Compound & Space group & Case & observed & Method & Remark & Result \\
\hline
Rb2HfS3 & C2/m & - & - & DFT-HSE06 & - & calculated band gap E_g 3.01 eV \\
Na2Lu2FeO5 & C2/m & - & - & r²SCAN+U & - & largest atom-resolved magnetic moment 3.28 μB; saturation magnetization 0.00 T; energy by which FM order is favored over the best competing order -58 meV per magnetic atom \\
U4CPO2 & C2/m & - & - & DFT-r2SCAN & - & total magnetic moment per atom 0.00 μ_B/atom \\
Re2NiIr2 & I4/mmm & - & - & DFT-r2SCAN & the magnetic order is undecided & largest atom-resolved magnetic moment 0.70 μB; saturation magnetization 0.00 T; magnitude of the spin polarization at the Fermi level 0.0 %; energy by which FM order is favored over the best competing order -3 meV per magnetic atom \\
K2AuP & Cmcm & - & - & DFT-HSE06 & - & calculated smallest direct gap 1.49 eV; calculated band gap including spin-orbit coupling 1.40 eV \\
manganese(II) metavanadate & C2/m & - & - & r²SCAN+U & - & crystallographic density D_x 2.49 g/cc; signed distance to the hull of all other phases (positive above) 57 meV per atom \\
Ba2BeUO6 & Fm-3m & - & - & r²SCAN+U & - & total magnetic moment per atom 0.00 μ_B/atom \\
NbMoBe4 & P6_3mc & - & - & DFT-r2SCAN & - & ΔH_f -0.29 eV atom⁻¹ \\
Na2GeB3 & R-3m & temperature: 300, doping: 20 & - & DFT-r2SCAN & - & n-type N_v*K* at 300 K and a carrier density of 10²⁰ cm⁻³ 3.6; n-type power factor anisotropy at 300 K (best-axis peak over worst-axis value at the same doping) 1.9; p-type Fermi surface complexity factor N_v*K* at 10²⁰ cm⁻³ and 300 K 6.7; ratio of the maximum p-type power factor along the best axis to the worst-axis power factor at the same carrier concentration and 300 K 1.0 \\
Cs3Au5Te4 & C2/m & - & - & r²SCAN+rVV10 & - & calculated band gap E_g 1.57 eV \\
Cs3AcCl6 & R-3 & - & - & DFT-PBE & - & total magnetic moment per atom 0.00 μ_B/atom \\
Rb2TlLuF6 & Pc & - & - & DFT-HSE06 & - & total magnetic moment per atom 0.00 μ_B/atom \\
KHgAu(CN)3 & C2/m & - & - & r²SCAN+rVV10 & - & total magnetic moment per atom 0.00 μ_B/atom \\
La2CoCrO6 & R-3 & - & - & DFT-r2SCAN & - & largest atom-resolved magnetic moment 2.34 μB; saturation magnetization 0.31 T; energy by which FM order is favored over the best competing order 25 meV per magnetic atom \\
Cr3TcO8 & Cmmm & - & - & DFT-r2SCAN & - & ΔH_f -2.09 eV atom⁻¹ \\
NaYbTeBr & P4/mmm & - & - & DFT-HSE06 & - & calculated band gap E_g 1.92 eV \\
SnGeSe2 & Pmc2_1 & - & - & DD-RSH-CAM with spin-orbit coupling & - & calculated DD-RSH-CAM minimum direct gap minus fundamental gap 0.32 eV \\
MgCd2As2 & P-3m1 & - & - & DFT-HSE06 & - & calculated band gap E_g 0.45 eV \\
NpOsIr & Imma & - & - & DFT-PBE & - & ΔH_f -0.20 eV atom⁻¹ \\
Fe6NiRh & P4/mmm & - & - & DFT-r2SCAN & - & total magnetic moment per atom 2.36 μ_B/atom \\
SnTcO4 & I41md & - & - & DFT-r2SCAN & - & largest atom-resolved magnetic moment 1.67 μB; saturation magnetization 0.00 T; energy by which FM order is favored over the best competing order -116 meV per magnetic atom \\
LiAuCl2 & P6_3/mmc & - & - & r²SCAN+rVV10 & - & ΔH_f -1.20 eV atom⁻¹ \\
rutile SnO2 & P42/mnm & - & band gap = 3.6 eV (rutile, single crystal) & r²SCAN+rVV10 & - & calculated smallest direct gap 1.81 eV \\
Al2B3O6N & R3m & - & - & DFT-HSE06 & - & calculated smallest direct gap 7.81 eV \\
VMnBe4 & P-3m1 & - & - & DFT-r2SCAN & - & ΔH_f -0.29 eV atom⁻¹ \\
SrAu2O4 & I41/a & - & - & r²SCAN+rVV10 & - & K_0 115 GPa \\
SrPtAs & P6_3/mmc & - & - & r²SCAN+rVV10 & - & ΔH_f -1.13 eV atom⁻¹ \\
CsFeF6 & R-3 & - & - & DFT-r2SCAN & - & ΔH_f -2.41 eV atom⁻¹ \\
Mn5Sb2F30 & P-1 & - & - & r²SCAN+U & - & ΔH_f -2.41 eV atom⁻¹ \\
NaMo2O2(PO4)(P2O7) & P-1 & - & - & a test of r²SCAN+U's magnetic order (no splitting calculated) & - & mean altermagnetic spin-splitting energy calculated with the HSE06 hybrid functional 0.000 eV \\
Mo2P3 & Cmc2_1 & - & - & DFT-r2SCAN & - & calculated band gap E_g 0.00 eV \\
P2TeO7 & Cc & - & - & DFT-r2SCAN & - & crystallographic density D_x 3.70 g/cc; E_coh 4.78 eV atom⁻¹ \\